First-principles data

r2SCAN+rVV10 gives amorphous Si66Al34 oxynitride with 40% N (remark: a learned potential made the glass) a Cahill-Pohl minimum thermal conductivity at 300 K of 1.4 W/(m K), a Cahill-Pohl minimum thermal conductivity at high temperature of 1.9 W/(m K), a longitudinal speed of sound of 8.07 km/s and a transverse speed of sound of 4.67 km/s.
DFT-r2SCAN gives amorphous Ge17In11Te46Se26 (remark: a learned potential made the glass) a static dielectric constant of 21.864.
r2SCAN+rVV10 gives amorphous Sn37In27Si22Ga14 oxide (remark: a learned potential made the glass; this method failed its lab check; its conductivities tend to be low) a Allen-Feldman thermal conductivity (600 K) of 0.784 W/(m K).
DFT-r2SCAN predicts that W50Ni25P25 glass (remark: a learned potential made the glass; this method failed its lab check) has a total thermal conductivity (100 K) of 1.76 W/(m K), a total thermal conductivity (150 K) of 2.48 W/(m K), a total thermal conductivity (200 K) of 3.17 W/(m K), a total thermal conductivity (250 K) of 3.84 W/(m K), a total thermal conductivity (400 K) of 5.84 W/(m K) and a total thermal conductivity (500 K) of 7.18 W/(m K).
r2SCAN+rVV10 predicts that amorphous Al0.59Hf0.26Si0.15O0.999N0.47 (remark: a learned potential made the glass) has an electronic dielectric constant of 3.81 and a static dielectric constant of 11.9.
DFT-r2SCAN gives W51Hf39Ni10 glass (remark: a learned potential made the glass; some cells are partly ordered) a Kubo-Greenwood resistivity at 300 K of 161 μΩ cm.
r2SCAN+rVV10 gives amorphous Si48N47H5 (density 2.860 g/cm³) (remark: a learned potential made the glass) a mean Born charge (H) of -0.50 e, a mean Born charge (N) of -2.73 e and a mean Born charge (Si) of 2.72 e.
DFT-r2SCAN gives Co65Ni20P15 glass (remark: a learned potential made the glass) a density of 8.306 g/cm³, a mean coordination of 12.12, a mean bond length of 2.477 Å and a formation energy of -0.058 eV/atom.
DFT-HSE06 gives Si on Hf's site in amorphous HfO2 (remark: this method missed its lab check; a learned potential made the glass; only 2 of 6 sites gave a value) a standard deviation over sites of the vertical level above valence band (charge -1 to 0) of 0.56 eV.
r2SCAN+rVV10 predicts that amorphous Si67C33 at 2.376 g/cm³ (remark: a learned potential made the glass) has a pressure of -6.3 GPa.
r2SCAN+rVV10 gives amorphous Ag24Sb13Si10Se53 (remark: a learned potential made the glass; this method failed its lab check; its conductivities tend to be low) a Allen-Feldman thermal conductivity at 300 K of 0.184 W/(m K) and a thermal diffusivity at 300 K of 0.121 mm²/s.
r2SCAN+rVV10 gives amorphous Ge15Se65Te20 (remark: a learned potential made the glass) a density of 4.608 g/cm³, a Young's modulus of 15.495 GPa, a mean coordination of 2.333, a mean bond length of 2.459 Å and a formation energy of -0.039 eV/atom.
r2SCAN+rVV10 predicts that amorphous Hf53Sr30Sc17 oxide (remark: a learned potential made the glass) has a density of 7.024 g/cm³, a Young's modulus of 112.712 GPa, a mean coordination of the cations of 6.185, a mean bond length of 2.249 Å and a formation energy of -3.650 eV/atom.
DFT-r2SCAN predicts that amorphous Si56W44 (remark: a learned potential made the glass; this method failed its lab check) has a total thermal conductivity at 300 K of 3.28 W/(m K), an electronic thermal conductivity at 300 K of 2.82 W/(m K) and a vibrational thermal conductivity at 300 K of 0.46 W/(m K).
r2SCAN+rVV10 gives amorphous 88.9SiO2–11.1B2O3 (mol%) (remark: a learned potential made the glass; the cells have voids) a harmonic heat capacity (100 K) of 0.272 J/(g K), a harmonic heat capacity (150 K) of 0.421 J/(g K), a harmonic heat capacity (200 K) of 0.549 J/(g K), a harmonic heat capacity (250 K) of 0.659 J/(g K), a harmonic heat capacity (300 K) of 0.753 J/(g K) and a harmonic heat capacity (400 K) of 0.901 J/(g K).
DFT-r2SCAN gives Fe55B20Co20Y5 glass (remark: a learned potential made the glass) a harmonic heat capacity (500 K) of 0.477 J/(g K) and a harmonic heat capacity (600 K) of 0.485 J/(g K).